Task: estimate the DFT-PBE result for Co2Cu (space group P-3m1, trigonal).
Answer: D(E) averaged from about 0.4 eV below to about 0.4 eV above EF 0.864 states/eV per atom, spin polarization near EF -58.64 % and highest spin moment of any atom 1.678 μ_B

Task: estimate the DFT-PBEsol result for CsCl-type AgGd.
Answer: D(E) averaged from about 0.4 eV below to about 0.4 eV above EF 1.953 states/eV per atom, spin polarization near EF -48.30 % and highest spin moment of any atom 6.825 μ_B

Task: estimate the rSCAN result for ordered Mo2.5W0.5Re (space group P-4m2, tetragonal) (remark: doubtful: it includes the strain energy of another functional's geometry).
Answer: formation energy referenced to the Pm-3n phases of W3Re and Mo3Re -2.601 meV/atom

Task: estimate the SevenNet-l3i5 (machine-learned potential) result for a neutral Pd-on-Ge antisite in Ti4PdPt3Ge4 (space group P-43m) (24-atom cell, from the pure elements).
Answer: formation enthalpy 0.96 eV

Q: What does DFT-PBE give for the (101) surface of Zr2Ni (space group I4/mcm) (10.0 Å film) (remark: doubtful: it includes the strain energy of another functional's geometry)?
A: The surface energy is 1.72 J m⁻².

Task: estimate the PBE+D3(BJ) result for a neutral Ta vacancy defect (Vac_Ta) (8-fold site) in SeTa2 (space group P4/nmm, tetragonal) (24-atom supercell, Ta-rich conditions).
Answer: formation enthalpy 1.24 eV

Q: What does SevenNet-l3i5 (machine-learned potential) give for substitutional Nb on the Zr site (Nb_Zr) in ordered Hf0.5Zr0.5Se1.5Te0.5 (space group Pm, monoclinic) (1-in-4 replacement) (remark: doubtful: it includes the strain energy of another functional's geometry)?
A: The ΔE_sub is 1.91 eV.

Q: What does DFT-PBE give for substitutional Ge on the P site (Ge_P) in niobium oxyphosphate (space group P4/nmm, tetragonal) (1-in-4 replacement) (remark: doubtful)?
A: The total spin moment ms of the cell is 0.004 μ_B and the highest spin moment of any atom is 0.000 μ_B.

Q: What does DFT-r2SCAN give for the (010) face of barium diselenide (space group C2/c, monoclinic) (12.0-Å-thick slab)?
A: The average distance from each atom to its closest neighbor is 2.691 Å, the slab thickness between the outermost nuclei is 10.92 Å and the shortest interatomic contact is 2.397 Å.

Q: What does DFT-r2SCAN give for Th5Bi3 (space group P63/mcm)?
A: The D(E) averaged from about 0.4 eV below to about 0.4 eV above EF is 1.120 states/eV per atom.

Task: estimate the r²SCAN+D3(BJ) result for a two-dimensional (2D) nanosheet of HfPtS4 (space group P2/m, monoclinic) (2 ML) (remark: doubtful: the cells may differ in a second way, such as a distortion that only some of them made, so their differences needn't come from the stated change).
Answer: average distance from each atom to its closest neighbor 2.423 Å, thickness between the outermost atoms 8.748 Å and average interlayer spacing 5.754 Å

Q: What does DFT-PBE give for ordered SnS0.5Se0.5 (space group R-3m, rhombohedral)?
A: The cell length a is 4.200 Å and the lattice parameter c is 20.63 Å.

Task: estimate the DFT-PBE result for Sn substituting for Si (8-fold site) in Ca5Si3 (space group Fmmm) (1 in 12) (remark: doubtful).
Answer: D(E) averaged from about 0.4 eV below to about 0.4 eV above EF 0.401 states/eV per atom

Q: What does DFT-PBE give for a neutral Zn vacancy in C15 ZrZn2 (space group Fd-3m) (24-atom cell)?
A: The mean outward relaxation of the nearest neighbours around the defect is -0.072 Å and the greatest distance moved by any host atom is 0.076 Å.

Q: What does PBE+D4 give for ordered ZnSe0.125S0.375Te0.5 (space group I-4m2, tetragonal)?
A: The formation energy from the elements is -0.61 eV atom⁻¹.

As measured, bulk GaAs (cubic, F-43m) has a band gap of 1.4 eV (298 K).
Task: estimate the HSE06@PBE result for the (110) face of gallium arsenide (10.2-Å-thick slab).
Answer: computed energy gap 1.41 eV

In the lab, CuInSe2 (chalcopyrite, I-42d) shows an electron affinity of 4.6 eV (300 K).
Task: estimate the DFT-PBEsol result for the (11-20) face of copper indium diselenide (space group R3m, rhombohedral) (8.2-Å-thick slab).
Answer: electron affinity 4.52 eV

Task: estimate the RPBE result for the (100) face of Ge2NiPd (space group Pmn2_1, orthorhombic) (5.3-Å-thick slab).
Answer: workfunction 4.24 eV

Task: estimate the DFT (LDA) result for a neutral Te vacancy defect (Vac_Te) (next to 3 Mo) in ordered W0.5Mo0.5Te2 (space group P-6m2, hexagonal) (pure-element reservoirs, 24-atom supercell) (remark: doubtful: it includes the strain energy of another functional's geometry).
Answer: formation enthalpy 3.23 eV

Q: What does vdW-DF-C09 give for substitutional P on the Se site (P_Se) in Pt2S4Se2Ta (space group P-3m1, trigonal) (1-in-8 replacement) (remark: doubtful: it includes the strain energy of another functional's geometry)?
A: The ΔE_sub is 0.41 eV.

Q: What does PET-OMat-S (machine-learned potential) give for V substituting for Mo in Ti2MoSi6 (space group C222) (1 in 4)?
A: The ΔE_sub is 0.15 eV.

Task: estimate the SevenNet-0 (machine-learned potential) result for the (11-20) surface of CrN (space group P-6m2) (6.7 Å film).
Answer: surface energy 1.57 J m⁻²

Q: What does DFT-PBEsol give for the (100) face of TlSe-type thallium indium disulfide (space group I4/mcm, tetragonal) (7.7-Å-thick slab)?
A: The VBM depth below vacuum is 5.98 eV.

Task: estimate the r²SCAN+rVV10 result for a neutral O vacancy defect (Vac_O) (next to 4 In) in CuIn5O8 (space group F-43m, cubic) (simulation box of 28 atoms).
Answer: D(E) averaged from about 0.4 eV below to about 0.4 eV above EF 0.264 states/eV per atom